First-principles data

1. RuAl (Pm-3m), dissolved Pd, rich limits set by the pure elements or spontaneous vacancies, ignoring other compounds: RPBE on r2SCAN geometries (remark: the same calculation in r2SCAN missed its lab check) Q (V_Ru mechanism, equilibrium, Ru-rich, from the most stable site) 3.67 eV, Q (V_Ru mechanism, equilibrium, Al-rich, from the most stable site) 2.40 eV
2. TiRu (Pm3̄m, No. 221), copper impurity atoms dissolved, chemical potentials bounded by the elemental phases or spontaneous vacancy formation, competing compounds not considered: PBEsol on r2SCAN geometries (remark: the same calculation in r2SCAN missed its lab check; this route is in doubt) Q (V_Ru mechanism, equilibrium, Ru-rich, from the most stable site) 7.96 eV, Q (V_Ru mechanism, equilibrium, Ti-rich, from the most stable site) 5.13 eV